Calculated properties

Cd2Ge2Sb3P (C2) by r²SCAN => ⟨dNN⟩ (Cd site, 4-fold coordination) 2.758 Å
CdZn3S3Se (Cm, No. 8) by GGA-PBEsol => ⟨dNN⟩ (Cd site, 4-fold coordination) 2.508 Å